{"compound": "BN", "space_group": "F-43m", "system": "vacancy of B next to a vacancy of N, charge +2, spin 1, about C3v symmetry, nucleus: B with 4 N at 1.52 to 1.58 Å, 1.52 Å from the atom with the most spin, mean of 6 alike", "method": "DD-PBE0 on HSE06 geometries", "remark": "the sign means little, as η is near 1", "boron-11 quadrupole coupling constant (QCC) [MHz]": -0.54}